Computed values

Formula  Space group  Functional  ΔE<sub>f</sub> [eV atom⁻¹]
MgICl  P2<sub>1</sub>/m, #11  r²SCAN+rVV10  -1.70
ordered Hf<sub>2.5</sub>Zr<sub>0.5</sub>N<sub>2</sub>  C2/m, #12  r²SCAN  -1.53
Ca3ScPt4  P4/mmm  r²SCAN  -1.03
LaPtGe<sub>3</sub>  I4mm, #107  r²SCAN  -0.80
Fe<sub>2</sub>Ni<sub>3</sub>Ir<sub>5</sub>  C2/m, #12  r²SCAN  -0.07
V<sub>3</sub>MnIr<sub>6</sub>  P2<sub>1</sub>/m, #11  r²SCAN  -0.51
niobium oxytrifluoride  Immm, #71  r²SCAN+rVV10  -3.19
C<sub>16</sub>H<sub>18</sub>O<sub>2</sub>S  P2<sub>1</sub>, #4  r²SCAN+rVV10  -0.12
Sr<sub>2</sub>Rh<sub>3</sub>PdSn<sub>4</sub>  P-4m2, #115  r²SCAN  -0.68
RbCeTeSe  R3m, #160  r²SCAN+rVV10  -1.83
MnPt5Sb  P4/mmm  r²SCAN  -0.45
C<sub>15</sub>H<sub>12</sub>Br<sub>2</sub>O  Cc, #9  r²SCAN+rVV10  -0.06
EuHgSn  P6<sub>3</sub>mc, #186  r²SCAN  -0.65
La<sub>5</sub>NiGe<sub>2</sub>  Pbam, #55  r²SCAN  -0.66
Fe4InSb12  Im-3  r²SCAN  0.05
ScHfSn  P4/nmm, #129  r²SCAN  -0.56
Y3Ni4Ga4  I-43m  r²SCAN  -0.59
Cs<sub>2</sub>ScPu<sub>3</sub>O<sub>12</sub>  R-3m, #166  r²SCAN  -2.70
TaMn<sub>2</sub>Ga<sub>5</sub>  I4/mmm, #139  r²SCAN  -0.16
Sc<sub>6</sub>P<sub>3</sub>Se<sub>2</sub>S  C2/m, #12  r²SCAN  -1.88
BaCu(SeO<sub>3</sub>)<sub>2</sub>  P2<sub>1</sub>/c, #14  r²SCAN  -1.44
Ca<sub>2</sub>AgO<sub>2</sub>(AsO<sub>4</sub>)  Cmc2<sub>1</sub>, #36  r²SCAN  -1.94
Ca<sub>4</sub>MgGa  C2/c, #15  r²SCAN  -0.18
C<sub>16</sub>H<sub>18</sub>BrNO<sub>2</sub>  P2<sub>1</sub>, #4  r²SCAN+rVV10  -0.18